compound, symmetry, functional, net magnetization [μB per atom]
InPt6Cr, No. 123, r2SCAN, 0.35
Tc3GdO12, No. 161, r2SCAN, 0.44
Ga4Ir3CoY2, No. 115, r2SCAN, 0.00
TcRhAcO6, No. 149, r2SCAN, 0.00
WVSe2S2, No. 187, r2SCAN+rVV10, 0.17
CrZnCs2S4, No. 70, r2SCAN+rVV10, 0.00
Fe2Tl3S4, No. 62, r2SCAN, 0.00
Co4AcO8, No. 12, r2SCAN+U, 0.00
Cu2KTeCl8, No. 2, r2SCAN+U+rVV10, 0.00
Ga2MnSc3, No. 65, r2SCAN, 0.49
PuAgF6, No. 163, r2SCAN+U, 0.38
MnCo2S4, No. 74, r2SCAN, 0.14
VRb2I5Br, No. 42, r2SCAN+U+rVV10, 0.00
Rh2Co3, No. 12, r2SCAN, 1.57
Zr2UF11, No. 72, r2SCAN+U, 0.00
K2Cu2Cl7, P-1, r2SCAN+rVV10, 0.00
IrCaF6, No. 148, r2SCAN, 0.12
PuK2Br2Cl4, No. 12, r2SCAN+U, 0.44
Fe3MnCr4Zr4, No. 38, r2SCAN, 0.28
Mn3Tl2Te6, No. 12, r2SCAN+rVV10, 1.02
UCuBa2O6, No. 139, r2SCAN, 0.00
Co3W, No. 187, r2SCAN, 0.00
Ba5Ga6, P63/mcm, r2SCAN, 0.18
Ti4Se5S, No. 12, r2SCAN, 0.00